DFT results

[r2SCAN+rVV10] Li2AgSb (100) (F-43m)/ZrO2 (11-1) (P21/c) stack: work of separation = 0.90 J/m², shortest distance across = 1.87 Å, interface dipole = -0.18 eV
[r2SCAN+rVV10] Immm RbO(001) on P4/mmm K2PdCl4(201): work of separation = 0.46 J/m², shortest distance across = 2.54 Å, interface dipole = -2.91 eV
[r2SCAN+rVV10] PdCoO2 (01-12) (R-3m)/As2Se3 (010) (P21/c) stack (remark: this method failed a lab check: work of separation): work of separation = 0.69 J/m²
[r2SCAN with HSE06 band edges] RhTe2/GaN (0001) stack (remark: this method failed its lab check): electron barrier = 0.42 eV, hole barrier = 2.74 eV
[r2SCAN+rVV10 with HSE06 band edges] HfSiS (001) (P4/nmm)/CdSe (10-10) (P63mc) Schottky contact (remark: this method failed a lab check: a barrier's change between two metals on one substrate): electron barrier = 0.08 eV, hole barrier = 1.38 eV
[r2SCAN+rVV10] P63mc AlN(10-10) on P-1 Te3SeO8(001): work of separation = 1.27 J/m², shortest distance across = 1.81 Å, interface dipole = 1.05 eV
[r2SCAN+rVV10 with HSE06 band edges] ZnSiAs2 (100) (I-42d)/InGaP2 (001) (P-4m2) [zincblende (100)] junction, lattice match 4 (remark: not checked against measurements): valence offset (film less substrate) = 0.27 eV, conduction offset (film less substrate) = 0.18 eV
[r2SCAN+rVV10 with HSE06 band edges] P-3m1 ZrS2(0001) on P312 SrGeTeO6(0001): valence offset (film less substrate) = -0.56 eV, conduction offset (film less substrate) = -4.14 eV